BaCaOTe in P63mc by SevenNet-0 (machine-learned potential) → E<sub>f</sub> -2.12 eV/atom
SrZn3 in R-3m by PET-OMat-S (machine-learned potential) → E<sub>f</sub> -0.22 eV/atom
rhombohedral rubidium potassium silver antimonide (RbK2Ag3Sb2) in R-3m by WC (remark: doubtful: it includes the strain energy of another functional's geometry) → E<sub>f</sub> -0.32 eV/atom
CdSbI in P21/m by DFT-LDA → E<sub>f</sub> -0.41 eV/atom
Be<sub>2</sub>CuGaS<sub>4</sub> in I-42m by PET-MAD-S 1.6 (machine-learned potential) → E<sub>f</sub> -0.98 eV/atom
AgGaTe<sub>2</sub> in P-4m2 by r2SCAN meta-GGA → E<sub>f</sub> -0.31 eV/atom; vs measured: AgGaTe2 (I-42d): formation enthalpy = -119.6 kJ/mol, or -0.3099 eV/atom (298 K, EMF)
CsYSe<sub>2</sub> in R-3m by r2SCAN meta-GGA → E<sub>f</sub> -2.04 eV/atom
FeBi2 in Pnnm by r2SCAN meta-GGA → E<sub>f</sub> 0.31 eV/atom
KGaS<sub>2</sub> in I4/mcm by r2SCAN meta-GGA → E<sub>f</sub> -1.21 eV/atom
CsKMg<sub>2</sub>Sb<sub>2</sub> in P4mm by DFT (PBEsol) → E<sub>f</sub> -0.60 eV/atom
BiAgSeS in P3m1 by DFT-LDA → E<sub>f</sub> -0.22 eV/atom
NaTbO<sub>2</sub> in I4<sub>1</sub>/amd by SevenNet-l3i5 (machine-learned potential) → E<sub>f</sub> -2.79 eV/atom
SrAu<sub>2</sub>SiS<sub>3</sub>Se in P1 by r2SCAN meta-GGA → E<sub>f</sub> -0.92 eV/atom
Ba<sub>2</sub>CuPdSn<sub>6</sub> in Amm2 by DFT (PBEsol) → E<sub>f</sub> -0.59 eV/atom
MgIn2PbCl6 in R3 by DFT (PBEsol) → E<sub>f</sub> -1.22 eV/atom
RbCsAuBi in Ama2 by SevenNet-0 (machine-learned potential) → E<sub>f</sub> -0.45 eV/atom
RbReCl<sub>6</sub> in R-3 by r2SCAN meta-GGA → E<sub>f</sub> -1.23 eV/atom
Ni<sub>2</sub>CuSi in I4/mmm by MS2 (remark: doubtful: it includes the strain energy of another functional's geometry) → E<sub>f</sub> -0.30 eV/atom
Al<sub>4</sub>SbBi<sub>3</sub> in P-43m by DFT (PBEsol) → E<sub>f</sub> 0.05 eV/atom
CsNa2InCl6 in R3 by PET-OMAD-S (machine-learned potential) → E<sub>f</sub> -1.60 eV/atom
TiV<sub>2</sub>Si<sub>6</sub> in C222 by DFT-LDA (remark: doubtful: it includes the strain energy of another functional's geometry) → E<sub>f</sub> -0.62 eV/atom
Ta3NbRu2 in Amm2 by rev-vdW-DF2 (remark: doubtful: it includes the strain energy of another functional's geometry) → E<sub>f</sub> -0.26 eV/atom
SbGa<sub>2</sub>NAs<sub>2</sub> in Imm2 by rMS-RPBEl → E<sub>f</sub> 0.16 eV/atom
Li<sub>3</sub>Te<sub>2</sub> in P-3m1 by PET-OMAD-S (machine-learned potential) → E<sub>f</sub> -0.78 eV/atom